DFT results

Q: What does r2SCAN give for Cs₂RbAg₂F₇ (cesium rubidium silver fluoride) (I4/mmm)?
A: The L* is 45, the CIELAB a* is 33, the CIE b* is 71 and the C* is 78.

Task: estimate the r2SCAN result for W₂CoB₂ (tungsten cobalt boride) (Immm).
Answer: absorption cross section per unit volume of a small sphere in water from 400 to 700 nm 11 μm²/μm³ and absorption cross section per unit volume of a small sphere in water from 700 to 1350 nm 4.6 μm²/μm³